[r²SCAN] YIr3 in R-3m: real dielectric function ε1(633 nm) = -9.5, imaginary dielectric function ε2(633 nm) = 30
[r²SCAN] ZrNbTc2 in No. 123: real dielectric function ε1(633 nm) = 17, imaginary dielectric function ε2(633 nm) = 29
[r²SCAN] Ti8Ta in I4/mmm: real dielectric function ε1(633 nm) = -0.82, imaginary dielectric function ε2(633 nm) = 18
[r²SCAN] Sr2ZrIrO6 in No. 225: real dielectric function ε1(633 nm) = 4.0, imaginary dielectric function ε2(633 nm) = 0.06
[r²SCAN] VFeRh4Zn2 in No. 123: real dielectric function ε1(633 nm) = 7.7, imaginary dielectric function ε2(633 nm) = 37
[r²SCAN] PdAgAu4 in No. 12: real dielectric function ε1(633 nm) = -9.5, imaginary dielectric function ε2(633 nm) = 12
[r²SCAN] Cr2B in No. 62: real dielectric function ε1(633 nm) = 6.4, imaginary dielectric function ε2(633 nm) = 25
[r²SCAN] Sc11Cu4Al9 in No. 65: real dielectric function ε1(633 nm) = -0.13, imaginary dielectric function ε2(633 nm) = 22
[r²SCAN] Hf2VPt in No. 123: real dielectric function ε1(633 nm) = 2.8, imaginary dielectric function ε2(633 nm) = 22
[r2SCAN+rVV10] In6GaBi4 in P-6m2: real dielectric function ε1(633 nm) = -22, imaginary dielectric function ε2(633 nm) = 24
[r²SCAN] SrMg4Zn in Pmma: real dielectric function ε1(633 nm) = -20, imaginary dielectric function ε2(633 nm) = 21
[r²SCAN] L12 Ni3Ge in No. 221: real dielectric function ε1(633 nm) = -18, imaginary dielectric function ε2(633 nm) = 29
[r²SCAN] V5B2S in No. 140: real dielectric function ε1(633 nm) = 2.5, imaginary dielectric function ε2(633 nm) = 25
[r²SCAN] YAu in No. 63: real dielectric function ε1(633 nm) = -9.2, imaginary dielectric function ε2(633 nm) = 13
[r²SCAN] Sc2AlSnC in No. 123: real dielectric function ε1(633 nm) = 2.9, imaginary dielectric function ε2(633 nm) = 21
[r²SCAN] Y8BSe3S4 in No. 166: real dielectric function ε1(633 nm) = -2.4, imaginary dielectric function ε2(633 nm) = 5.3
[r²SCAN] MgPd6As2 in No. 12: real dielectric function ε1(633 nm) = -4.2, imaginary dielectric function ε2(633 nm) = 13
[r2SCAN+rVV10] InTeSe3 in No. 11: real dielectric function ε1(633 nm) = 13, imaginary dielectric function ε2(633 nm) = 20
[r²SCAN] MnP-type IrSi: real dielectric function ε1(633 nm) = 13, imaginary dielectric function ε2(633 nm) = 7.8
[r²SCAN] ZrZnSb2 in No. 38: real dielectric function ε1(633 nm) = 6.7, imaginary dielectric function ε2(633 nm) = 20
[r²SCAN] CaInAl in No. 62: real dielectric function ε1(633 nm) = 6.0, imaginary dielectric function ε2(633 nm) = 29
[r²SCAN] Y2Ir4InSi3 in No. 115: real dielectric function ε1(633 nm) = 0.54, imaginary dielectric function ε2(633 nm) = 17
[r²SCAN] Mg7In4Sn in No. 164: real dielectric function ε1(633 nm) = -28, imaginary dielectric function ε2(633 nm) = 18
[r²SCAN] Mg6RhIr in No. 25: real dielectric function ε1(633 nm) = -6.5, imaginary dielectric function ε2(633 nm) = 19
[r2SCAN+rVV10] Sc2PBr2 in No. 164: real dielectric function ε1(633 nm) = 6.4, imaginary dielectric function ε2(633 nm) = 5.1
[r²SCAN] BaAu6Ge2 in No. 123: real dielectric function ε1(633 nm) = -5.1, imaginary dielectric function ε2(633 nm) = 22
[r²SCAN] Ba2RhPdIn6 in Immm: real dielectric function ε1(633 nm) = -6.6, imaginary dielectric function ε2(633 nm) = 26
[r²SCAN] Y3Pd2Ga4 in No. 12: real dielectric function ε1(633 nm) = -7.0, imaginary dielectric function ε2(633 nm) = 15
[r²SCAN] Sr2ScSnO6 in No. 225: real dielectric function ε1(633 nm) = 2.0, imaginary dielectric function ε2(633 nm) = 0.11
[r²SCAN] Sm5Ge3C in No. 193: real dielectric function ε1(633 nm) = 8.5, imaginary dielectric function ε2(633 nm) = 14
[r²SCAN] YZrRu2 in No. 123: real dielectric function ε1(633 nm) = -0.18, imaginary dielectric function ε2(633 nm) = 18
[r²SCAN] Ti4ZnC2As in P-6m2: real dielectric function ε1(633 nm) = 3.4, imaginary dielectric function ε2(633 nm) = 15